| compound | case | theory | remark | XPS chemical shift ΔE_b of the O 1s level relative to its mean in the defect-free film [eV] |
|---|---|---|---|---|
| underdense amorphous InGaZnO4 of density 4.75 g/cm³ | O atom (neighbours Ga at 1.83 Å (which has 4 O), Ga at 1.85 Å (4 O), In at 2.18 Å (5 O), In at 2.40 Å (6 O); 2.96 Å from the defect) at interstitial H (charge -1; as H on metal; nearest metals Ga at 1.6 Å, In at 2.9 Å, Zn at 2.9 Å, In at 3.1 Å and Zn at 3.1 Å) | HSE06 ΔSCF on r2SCAN geometries | not checked against measurements; a learned potential made the glass; the structure isn't a minimum in HSE06; usually not the lowest form at this charge; includes a lasting rearrangement of the glass; without the cell's charged background, about 0.2 eV higher per unit of positive charge | 0.01 |